DFT results

At the PBEsol level, a neutral Y vacancy (next to 1 As, 2 P and 3 Se) in Y4AsPSe2 in P2/m (32-atom cell) shows a mean density of states in a window of roughly ±0.4 eV centred on E_F of 0.268 states/eV per atom.
According to MACE-MPA-0 (machine-learned potential), K2Pd3Te4 in Fmmm has a formation energy of -0.63 eV/atom.
At the HSE06 level, neutral In on the Au site in In2AuTi in P4/mmm (32-atom cell) shows a mean density of states in a window of roughly ±0.4 eV centred on E_F of 0.392 states/eV per atom.
At the PBEsol level, a neutral Ge vacancy (site 2 of 7) in Sn3Ge7Si2 in Cm (36-atom cell) shows a mean density of states in a window of roughly ±0.4 eV centred on E_F of 0.202 states/eV per atom.
According to PET-MAD-S 1.6 (machine-learned potential), a neutral As vacancy (next to 2 Ga and 2 In) in InGa7As2Sb6 in P1 (32-atom cell, from the pure elements) has a defect formation energy of 2.69 eV.
At the PBEsol level, TiHf3P5 in Cm shows a power reflection coefficient at 589 nm of 43.56 %, a refractive index at 589 nm of 3.282, a k (589 nm) of 2.219, a refractive index at 193 nm of 1.676 and a k (193 nm) of 2.248.
At the mTASK level, a neutral F interstitial in AlFeNaH6 in P312 (72-atom cell) shows a calculated largest gap near E_F of 2.645 eV and a calculated energy gap between occupied and unoccupied states of 0.000 eV.
At the r2SCAN level, Sb substituting for Pb in tetragonal PbTiO3 in P4mm (1 in 8) shows an a-axis lattice constant of 3.862 angstrom, a unit-cell edge length c of 4.407 angstrom, a ⟨d⟩ from the doped site to its 8 NNs of 2.539 angstrom and a relative variation of the volume per atom of -0.771 %.
According to PBEsol, the (100) surface of SrSnS2 in Pmn21 (8.3 Å film) has an ionisation energy of 4.46 eV.
According to PBEsol, the (110) surface of Cu4Ag in I4/mmm (3.8 Å film) (remark: doubtful) has a mean density of states in a window of roughly ±0.2 eV centred on E_F of 0.411 states/eV per atom.
According to r2SCAN+SOC, the (100) surface of PtTe5 in P2/m (5.1 Å film) (remark: doubtful: it includes the strain energy of another functional's geometry) has a surface energy per unit area of 0.29 J/m².
According to PBEsol, neutral Zr on the Cu site (site 1 of 3) in Cu9Zr2Y in R-3m (36-atom cell, from the pure elements) has a defect formation energy of 0.89 eV.